Simulation summary

Task: estimate the PBEsol result for the (100) Ru1 Ta5 surface (C2/m, no. 12) (film thickness 9.7 Å).
Answer: vacuum work function 4.13 eV

Q: What does HSE06 give for the (0001) Cu3 Zr1 surface (P63/mmc, no. 194) (film thickness 4.2 Å)?
A: The vacuum work function is 3.93 eV.

Task: estimate the LDA result for a two-dimensional (2D) nanosheet of Mo2 Nb1 S2 Se4 (Cm, no. 8) (layer number N = 1).
Answer: vacuum work function 5.76 eV

Task: estimate the HISS result for the (010) Ag1 F8 La2 surface (C2/m, no. 12) (film thickness 16.9 Å).
Answer: vacuum work function 6.61 eV

Q: What does LDA give for the (11-20) Ba2 Ir1 Ni1 Zn6 surface (R-3m, no. 166) (film thickness 13.2 Å)?
A: The vacuum work function is 2.61 eV.

Task: estimate the PBEsol result for the (100) surface of Sc3GeN (P4/mbm) (9.1 Å film).
Answer: vacuum work function 2.59 eV

Task: estimate the PBEsol result for the (11-20) Ag1 Co1 Ru2 surface (P3m1, no. 156) (film thickness 8.1 Å).
Answer: vacuum work function 4.41 eV

Task: estimate the r²SCAN+rVV10+SOC result for the (100) surface of Ta8Mo (I4/mmm) (14.7 Å film).
Answer: vacuum work function 3.90 eV

Task: estimate the LDA result for the (010) C2 Ge5 Si3 surface (Imm2, no. 44) (film thickness 7.3 Å).
Answer: vacuum work function 4.87 eV

Q: What does PBEsol give for the (110) Mo1 O4 Zr1 surface (I41/amd, no. 141) (film thickness 3.5 Å) (remark: doubtful)?
A: The vacuum work function is 3.50 eV.

Q: What does r2SCAN give for the (10-10) Co1 Ge1 Mn1 surface (P-62m, no. 189) (film thickness 5.3 Å)?
A: The vacuum work function is 4.33 eV.

Task: estimate the PBEsol result for the (110) Pd1 Sc2 Zr1 surface (P4/mmm, no. 123) (film thickness 7.0 Å).
Answer: vacuum work function 3.53 eV

Task: estimate the HSE06 result for the (110) As1 Cu4 surface (I4/m, no. 87) (film thickness 4.1 Å) (remark: doubtful).
Answer: vacuum work function 4.11 eV

Q: What does r2SCAN give for the (100) Ba1 Pd2 Sb1 Sn1 surface (P4/nmm, no. 129) (film thickness 4.7 Å)?
A: The vacuum work function is 3.65 eV.

Task: estimate the r2SCAN result for the (010) Ag1 Ga2 Sc2 surface (C2/m, no. 12) (film thickness 8.5 Å).
Answer: vacuum work function 3.99 eV

Task: estimate the r2SCAN result for the (001) surface of PdGa (P213) (7.3 Å film).
Answer: vacuum work function 4.53 eV

Q: What does PBEsol give for the (10-10) Fe3 La2 surface (P-3m1, no. 164) (film thickness 3.5 Å)?
A: The vacuum work function is 3.47 eV.

Task: estimate the optB88-vdW result for the (11-20) Pd1 Rh1 surface (P3m1, no. 156) (film thickness 6.8 Å).
Answer: vacuum work function 5.00 eV

Q: What does HSE06 give for a neutral Se-site vacancy in a sheet of S4 Se2 Sn3 (simulation box of 36 atoms) (remark: doubtful)?
A: The vacuum work function is 4.94 eV.

Q: What does PBEsol+SOC give for the (100) surface of YTi2Ga2 (I4/mmm) (4.0 Å film)?
A: The vacuum work function is 3.79 eV.

Task: estimate the BEEF-vdW result for the (110) Ti1 V2 surface (I4/mmm, no. 139) (film thickness 4.3 Å).
Answer: vacuum work function 4.51 eV

Q: What does PBEsol give for the (110) Li1 Ru1 Si1 Ta1 surface (F-43m, no. 216) (film thickness 19.1 Å)?
A: The vacuum work function is 3.71 eV.

Q: What does HSEsol give for a (100)-oriented film of Ge1 Rh2 (approximately 11 Å thick, with Co on the outermost Rh sites) (remark: doubtful)?
A: The vacuum work function is 4.40 eV.

Q: What does HISS give for the (001) Ag1 Al1 surface (Fd-3m, no. 227) (film thickness 4.0 Å) (remark: doubtful: the k-mesh, or the interpolation on it, may be too coarse)?
A: The vacuum work function is 4.10 eV.